First-principles data

Al at the Σ3 (111)[1-10] symmetric tilt grain boundary in fcc Cu, one solute atom per 0.66 nm²
functional: r²SCAN
remark: not checked against measurements
segregation energy to the free surface, referenced to a substitutional solute in bulk Cu, most favourable site on either fracture surface (negative favours segregation): -0.18 eV